Calculated properties

interstitially incorporated Ir in amorphous NbN, relaxed from the largest voids, mean over sites / r2SCAN (remark: not checked against measurements; a learned potential made the glass; the glass settled further at some sites) / E_sol (ref. bulk Ir): 0.66 eV
densified amorphous SiO2, one H2 molecule, at one cell's lowest site, centred 2.76 Å from the nearest atom of the undisturbed glass, closest contact H to O 2.47 Å / PBE0-D3(BJ) on r2SCAN+rVV10 geometries (remark: not checked against measurements; the glass is a bond-switching model) / ΔE_sol (free gas → dissolved state, negative if exothermic): -0.11 eV
wolfram (W) (Im3̄m), bound vacancy–fluorine pair, F next to 5 W, including the vacancy's formation, F taken from F2 gas / RPBE on rescaled r2SCAN geometries (remark: not checked against measurements) / E_sol (no ZPE): 2.48 eV / E_sol incl. r2SCAN ZPE: 2.49 eV
additional ruthenium atom in an amorphous Si-rich SiN:H matrix with 13 atomic percent hydrogen, charge -1, Fermi level at mid-gap, mean over cells' lowest sites / r2SCAN+rVV10 on r2SCAN geometries (remark: not checked against measurements; the glass is a bond-switching model) / E_sol (ref. bulk Ru): 1.45 eV / solution energy referenced to the isolated Ru atom: -5.22 eV